Task: estimate the scalar-relativistic r2SCAN result for an isolated neutral Pd–Cs atom pair (lowest electronic state found, interaction energy divided by the bare nuclear Coulomb repulsion) (remark: not checked against measurements).
Answer: V(r)/[Z₁Z₂e²/(4πε₀r)] at a separation of 0.8 Å 0.0153, V(r)/[Z₁Z₂e²/(4πε₀r)] at a separation of 0.9 Å 0.0110, V(r)/[Z₁Z₂e²/(4πε₀r)] at a separation of 1 Å 0.00764, V(r)/[Z₁Z₂e²/(4πε₀r)] at a separation of 1.1 Å 0.00527, V(r)/[Z₁Z₂e²/(4πε₀r)] at a separation of 1.2 Å 0.00362 and V(r)/[Z₁Z₂e²/(4πε₀r)] at a separation of 1.3 Å 0.00247